First-principles data

Calculations on the reaction N-H* + Hf(NEtMe)4 → N-Hf(NEtMe)3* + HNEtMe (Hf(NEtMe)4 = tetrakis(ethylmethylamido)hafnium) on (101)-oriented α-cristobalite SiO2 capped with 4.9 NH2 per nm² of surface (1.63 nm² cell) with optB88-vdW//r2SCAN+rVV10 (remark: r2SCAN+rVV10 missed its lab check on barriers; the slab has a lower form; the surface is metastable, as it has a lower form) yield a reaction barrier from the adsorbed state of 0.44 eV and a transition-state energy relative to the separated reactants of -0.69 eV.

With transition-state theory on r2SCAN+rVV10, we obtain for the reaction O-H* + ZrCp(NMe2)3 → O-Zr(C5H5)(NMe2)2* + HNMe2 (ZrCp(NMe2)3 = (cyclopentadienyl)tris(dimethylamido)zirconium) at a full inhibitor layer of butanethiol (bound by BuSH + OH* → C4H9S* + H2O; 3.3 per nm²), less one molecule per cell, on amorphous HfO2 with 6.7 OH per 100 Å² of surface (1.19 nm² cell, gas at 10 Pa) (remark: not checked against measurements; an unconfirmed saddle; one patch of a glass that a learned potential made; with estimated vibrations) an activation energy of the reaction from the adsorbed state, from the local Arrhenius slope at 250 °C of 0.33 eV, a log10 A (s⁻¹), reaction from the adsorbed state, 250 °C of 10.4, a log10 k_fwd (k_fwd in s⁻¹, adsorbed reactant) at 250 °C of 7.2, a log kb (base 10, backward reaction, s⁻¹) at 250 °C of 6.7 and a log10 of the reactive sticking probability at 250 °C of -3.2.

Calculations on the reaction Y(MeCp)3 → C18H20Y* + H* (by C-H scission, on the surface's metal atoms; Y(MeCp)3 = tris(methylcyclopentadienyl)yttrium) at a full inhibitor layer of aniline (bound by aniline → C6H6N* + ½ H2; 4.5 per nm²) on clean (100)-oriented TiN surface (1.78 nm² cell) with optB88-vdW//r2SCAN+rVV10 (remark: not checked against measurements; a higher saddle may lie on the way; from a constrained structure, not a true saddle) yield a transition-state energy relative to the separated reactants of 2.59 eV, a reaction barrier from the adsorbed state of 3.35 eV and a ΔETS, inhibited minus uninhibited surface, each at its best site of 2.65 eV.

With RPBE//r2SCAN+rVV10, we obtain for pentakis(dimethylamido)tantalum adsorbed on bare cubic TaN(100), distorted (1.54 nm² cell) (remark: not checked against measurements; its electronic state is in doubt; the adsorbed molecule has a nearly broken bond; the ideal slab's distortion is peculiar to this cell) an energy of molecular adsorption, with negative values meaning bound of 1.14 eV.

With rev-vdW-DF2//r2SCAN+rVV10, we obtain for the reaction MoO2Cl2 → MoOCl2* + O* at a full inhibitor layer of hexanethiol (bound by HexSH → C6H13S* + ½ H2; 5.9 per nm²), less one molecule per cell, on bare Mo(110) (1.54 nm² cell) (remark: not checked against measurements; the inhibitors move aside, over an unknown barrier; the reference layer relaxed to a lower form; the top may be a constrained point on the way into the layer) a transition-state energy relative to the separated reactants of -0.11 eV and a ΔETS, inhibited minus uninhibited surface, each at its best site of 4.54 eV.

Calculations on the reaction CoCp2 → C10H9Co* + H* (by C-H scission; CoCp2 = bis(cyclopentadienyl)cobalt) on clean tungsten (110) surface (1.13 nm² cell, gas at 10 Pa) with transition-state theory on rev-vdW-DF2//r2SCAN+rVV10 (remark: this method missed its lab check on sticking probabilities) yield a log kb (base 10, backward reaction, s⁻¹) at 250 °C of 3.0.

With transition-state theory on r2SCAN+rVV10, we obtain for the reaction N-H* + Hf(MeCp)2Me(OMe) → N-Hf(MeCp)2Me* + MeOH (Hf(MeCp)2Me(OMe) = methoxo(methyl)bis(methylcyclopentadienyl)hafnium) on F/NH-terminated amorphous Si3N4 (4.3 F nm⁻², 4.3 NH nm⁻²) (1.16 nm² cell, gas at 10 Pa) (remark: this method missed its lab check on sticking probabilities; its edge-sharing tetrahedra may be unusually reactive; one patch of a glass that a learned potential made; the slab has a lower form; with estimated vibrations) a log10(net TOF / s⁻¹) at 150 °C, without competing reactions of -6.1, a log10(net TOF / s⁻¹) at 250 °C, without competing reactions of -5.7, a log10(net TOF / s⁻¹) at 350 °C, without competing reactions of -5.4 and a log10(net TOF / s⁻¹) at 450 °C, without competing reactions of -5.1.

Calculations on the reaction Hf(NMe2)4 → C8H23HfN4* + H* (by C-H scission, on the surface's metal atoms; Hf(NMe2)4 = tetrakis(dimethylamido)hafnium) at a full inhibitor layer of (dimethylamino)trimethylsilane (bound by SiMe3(NMe2) → SiC3H9* + C2H6N*; 1.1 per nm²), less one molecule per cell, on Ru(0001) with a (2×2) overlayer of 0.25 ML O in hcp hollow sites (1.76 nm² cell, gas at 10 Pa) with transition-state theory on r2SCAN+rVV10 (remark: not checked against measurements; assumes that the H is carried off; with estimated vibrations) yield a log10(net TOF / s⁻¹) at 150 °C, without competing reactions of 4.0, a log10(net TOF / s⁻¹) at 250 °C, without competing reactions of 4.1 and a log10(net TOF / s⁻¹) at 350 °C, without competing reactions of 4.0.

With transition-state theory on r2SCAN+rVV10, we obtain for the reaction TiBr4 → TiBr3* + Br* at a full inhibitor layer of aniline (bound by aniline → C6H6N* + ½ H2; 5.4 per nm²) on bare Cu(111) (1.48 nm² cell, gas at 10 Pa) (remark: not checked against measurements; a surface atom is drawn up, over an unknown barrier; from a constrained structure, not a true saddle; the inhibitors move aside, over an unknown barrier; the top may be a constrained point on the way into the layer; the top of the way in, as none of the reaction's own was located; with estimated vibrations) an activation energy of the reaction from the adsorbed state, from the local Arrhenius slope at 400 °C of 2.75 eV, a log10 A (s⁻¹), reaction from the adsorbed state, 400 °C of 13.1, a log10 k_fwd (k_fwd in s⁻¹, adsorbed reactant) at 400 °C of -7.5 and a log10(forward TOF / s⁻¹) at 400 °C, without the back reaction of -18.3.

Calculations on bis(cyclopentadienyl)ruthenium adsorbed on Si(100)-2×1:Cl, with a single Cl on every dimer atom (1.18 nm² cell, gas at 10 Pa) with transition-state theory on HSE06-D3(BJ)//r2SCAN+rVV10 (remark: not checked against measurements) yield a lg θeq for molecular adsorption at 250 °C, with no reactions considered of -7.9.

Calculations on tricarbonyl(1,3-cyclohexadiene)ruthenium adsorbed on model Ru native oxide: disordered RuO2 overlayer on Ru(0001), 3.8 OH per nm² (1.57 nm² cell) with optB88-vdW//r2SCAN+rVV10 (remark: not checked against measurements; a lower, reacted state exists; its electronic state is in doubt; one patch of a glass that a learned potential made) yield an energy of molecular adsorption, with negative values meaning bound of -1.06 eV.

With transition-state theory on r2SCAN+rVV10, we obtain for tetrakis(dimethylamido)hafnium adsorbed on a full inhibitor layer of acetic acid (bound by AcOH → C2H3O2* + ½ H2; 7.2 per nm²) on clean platinum (111) surface (1.67 nm² cell, gas at 10 Pa) (remark: not checked against measurements; with estimated vibrations) a lg θeq for molecular adsorption at 250 °C, with no reactions considered of -10.6.

Calculations on the reaction Ge-H* + RuCp2 → Ge-Ru(C5H5)* + CpH (RuCp2 = bis(cyclopentadienyl)ruthenium) on (2×1)-reconstructed Si0.5Ge0.5(100) with each dimer atom capped by one H (1.22 nm² cell) with optB88-vdW//r2SCAN+rVV10 (remark: not checked against measurements; one random arrangement of the alloy) yield an energy change of reaction from isolated reactants to adsorbed products of 0.80 eV, a ΔE, separated reactants → separated products of 1.62 eV and a byproduct desorption energy, E_des of 0.83 eV.

Calculations on the reaction [C7H5O2]* + MoCl5 → Cl* + [C7H5O2]MoCl4* at a full inhibitor layer of benzoic acid (bound by PhCOOH + OH* → C7H5O2* + H2O; 4.5 per nm²) on amorphous Al2O3 with 7.2 OH per 100 Å² of surface (1.11 nm² cell) with rev-vdW-DF2//r2SCAN+rVV10 (remark: not checked against measurements; from a constrained structure, not a true saddle; one patch of a glass that a learned potential made; the slab has a lower form) yield a transition-state energy relative to the separated reactants of 3.53 eV and a reaction barrier from the adsorbed state of 4.01 eV.